DFT results

cadmium selenide (F-43m, #216), coherent twin boundary with (111) as the twin plane, rotation-type twin by r2SCAN => dilatation normal to the fault plane 0.002 angstrom, electron potential-energy step across the fault, towards the cation face 0.026 eV